r2SCAN shifted to the HSE06 gap + spin-orbit coupling predicts that MgInGaTe4 (I-4, No. 82) has a refractive index in the long-wavelength limit of 2.81, a clamped-ion dielectric permittivity ε(∞) of 7.88, a real part of the complex refractive index at 589 nm of 3.32, a double refraction at long wavelengths of 0.021, a birefringence Δn at 589 nm of 0.038 and an E_onset (direct absorption, α = 1/μm) of 1.94 eV.
r2SCAN+U shifted to the HSE06 gap predicts that RbBaCrF6 (Imma, No. 74) has a refractive index in the long-wavelength limit of 1.47, a clamped-ion dielectric permittivity ε(∞) of 2.15, a real part of the complex refractive index at 589 nm of 1.48, a double refraction at long wavelengths of 0.026, a birefringence Δn at 589 nm of 0.027 and a reciprocal dispersive power of 77.
r2SCAN+rVV10 shifted to the HSE06 gap gives C26H20N4O18Tb2 (P-1) a refractive index in the long-wavelength limit of 1.78, a clamped-ion dielectric permittivity ε(∞) of 3.18, a real part of the complex refractive index at 589 nm of 1.83, a double refraction at long wavelengths of 0.367, a birefringence Δn at 589 nm of 0.417 and a reciprocal dispersive power of 21.
r2SCAN+rVV10 shifted to the HSE06 gap predicts that Na2LiZnBr5 (Cmc21, No. 36) has a refractive index in the long-wavelength limit of 1.80, a clamped-ion dielectric permittivity ε(∞) of 3.25, a real part of the complex refractive index at 589 nm of 1.84, a double refraction at long wavelengths of 0.021, a birefringence Δn at 589 nm of 0.023 and a reciprocal dispersive power of 33.
r2SCAN+rVV10 shifted to the HSE06 gap predicts that SrAg2Te2 (C2/c) has a refractive index in the long-wavelength limit of 2.74, a clamped-ion dielectric permittivity ε(∞) of 7.50, a real part of the complex refractive index at 589 nm of 3.17, a double refraction at long wavelengths of 0.312, a birefringence Δn at 589 nm of 0.573 and an E_onset (direct absorption, α = 1/μm) of 2.14 eV.
r2SCAN+rVV10 shifted to the HSE06 gap gives C7H5N4Tl (C2/c, No. 15) a refractive index in the long-wavelength limit of 1.92, a clamped-ion dielectric permittivity ε(∞) of 3.69, a real part of the complex refractive index at 589 nm of 1.99, a double refraction at long wavelengths of 0.325, a birefringence Δn at 589 nm of 0.374 and a reciprocal dispersive power of 19.
r2SCAN shifted to the HSE06 gap gives Cs3(B12H12)I (R-3m, No. 166) a refractive index in the long-wavelength limit of 1.77, a clamped-ion dielectric permittivity ε(∞) of 3.13, a real part of the complex refractive index at 589 nm of 1.80, a double refraction at long wavelengths of 0.005, a birefringence Δn at 589 nm of 0.006 and a reciprocal dispersive power of 38.
r2SCAN shifted to the HSE06 gap gives SrZr4(AsO4)6 (R-3, No. 148) a refractive index in the long-wavelength limit of 1.71, a clamped-ion dielectric permittivity ε(∞) of 2.91, a real part of the complex refractive index at 589 nm of 1.73, a double refraction at long wavelengths of 0.010, a birefringence Δn at 589 nm of 0.010 and a reciprocal dispersive power of 46.